{"compound": "NiCO3", "space_group": "R-3c", "method": "r2SCAN+U", "energy required to liberate one O₂ molecule [eV per molecule]": 5.02, "first-stage gravimetric O₂ release capacity [%]": 40.4}
{"compound": "cubic AcNiO₃", "space_group": "Pm3̄m", "method": "r2SCAN", "energy required to liberate one O₂ molecule [eV per molecule]": 3.80, "first-stage gravimetric O₂ release capacity [%]": 2.4}